Computed values

DFT-r2SCAN gives TaMn2B4 (Immm, #71) an E_form of -0.6 eV/atom.

r2SCAN with spin-orbit coupling in second variation gives MnFeCo2 (Fm-3m, #225) an orbital moment mL of the most magnetic atom calculated with r²SCAN of 0.006 μB.

DFT-r2SCAN predicts that Ag6CdF12 (R-3, #148) has a density of 5.80 g/cm3, an energy above the convex hull of competing phases of 37 meV/atom, a cohesive energy of 2.94 eV/atom and a Fermi-level density of states of 0.36 per eV per atom.

DFT-r2SCAN predicts that Ni3(O2)4 (R-3, #148) has a density of 5.02 g/cm3, a cohesive energy of 3.89 eV/atom and a Fermi-level density of states of 0.30 per eV per atom.

DFT-r2SCAN predicts that Mg2Si2As3P (C2, #5) has a magnetic moment per atom of 0.0 μ_B/atom.

DFT-r2SCAN gives Mo2Ni3Ge (P63/mmc) (no spin) an E_form of -0.2 eV/atom.

DFT-r2SCAN predicts that Sr3Ni2Cu4P6 (Immm, #71) has a K0 of 84 GPa.

r2SCAN+rVV10 predicts that Cd5OS4 (P2_1, #4) has an E_form of -0.9 eV/atom.

AFQMC on cohesion (against r2SCAN+rVV10) gives cubic perovskite CsCaBr3 (Pm-3m, #221) a change in cohesive energy on going from DFT to auxiliary-field QMC of -0.09 eV/atom.

r2SCAN+U predicts that thortveitite-type Mn2P2O7 has a largest local moment of 4.26 μB, a saturation magnetization of 0.00 T and an energy gain of the FM state over the most stable alternative spin configuration of -2 meV per magnetic atom.

DFT-r2SCAN predicts that Sr4HfO6 (R-3c) has a modulus of elasticity in shear of 52 GPa and a modulus of elasticity in tension of 132 GPa.

DFT-r2SCAN predicts that Zr2MoIn (P4/mmm, #123) has a calculated band gap of 0.0 eV.

DFT-r2SCAN predicts that Mg3WN4(120) surface (Pmn2_1, #31) has a surface formation energy of 1.3 J/m².

DFT-HSE06 gives Ba8Y4CuMo3O24 (I4/m, #87) a density of 6.15 g/cm3 and an energy above the convex hull of competing phases of 30 meV/atom.

DFT-r2SCAN predicts that Fe2Rh5Ge (Pbam, #55) has a K0 of 226 GPa.

an optimally tuned hybrid (PBE-based, with a spin-orbit correction) gives Ge3As2P (C2/m, #12) a calculated Eg^dir − Eg (optimally tuned hybrid) of 0.11 eV.